Calculated properties

Q: What does HSE06 give for P at the Si position in β-Si₃N₄ in P6₃/m (charge 0, spin 1/2, about C1 symmetry, nucleus: Si with 4 N at 1.73 to 1.79 Å, 2.59 Å from the atom with the most spin) (remark: this charge is never the stable one; the isotropic part lacks core polarization)?
A: The ²⁹Si isotropic hyperfine coupling constant is 0.97 MHz and the anisotropic part b of the silicon-29 hyperfine interaction (where A∥ = a + 2b) is -8.42 MHz.

Task: estimate the r²SCAN on HSE06 geometries result for the complex formed by a Si vacancy defect and P at the Si position in α-quartz SiO₂ (charge 0, spin 1/2, about C1 symmetry, nucleus: Si with 4 O at 1.60 to 1.62 Å, 3.59 Å from the atom with the most spin) (remark: the isotropic part lacks core polarization).
Answer: ²⁹Si isotropic hyperfine coupling constant -0.17 MHz and anisotropic part b of the silicon-29 hyperfine interaction (where A∥ = a + 2b) -0.29 MHz

Q: What does DD-PBE0 on HSE06 geometries give for the complex formed by Co in an interstitial position and a Ge substitutional in diamond cubic Si in Fd-3m (charge +1, spin 1, about C2v symmetry, nucleus: Si with 3 Si at 2.35 to 2.39 Å, 1 Ge at 2.43 Å and 1 Co at 2.44 Å, 2.44 Å from the atom with the most spin, mean of 2 alike) (remark: the isotropic part lacks core polarization)?
A: The ²⁹Si isotropic hyperfine coupling constant is -5.08 MHz and the anisotropic part b of the silicon-29 hyperfine interaction (where A∥ = a + 2b) is 1.60 MHz.

Q: What does PBEsol on HSE06 geometries give for Cl on C's site next to a vacancy of Si in 4H-SiC in P63mc (4H polytype, charge 0, spin 1/2, on the hexagonal site of C and the quasi-cubic site of Si, about C1 symmetry, nucleus: Si with 4 C at 1.84 to 1.90 Å, 1.84 Å from the atom with the most spin, the higher in isotropic coupling's size of 2 such) (remark: the isotropic part lacks core polarization)?
A: The ²⁹Si isotropic hyperfine coupling constant is 18.5 MHz and the anisotropic part b of the silicon-29 hyperfine interaction (where A∥ = a + 2b) is 0.20 MHz.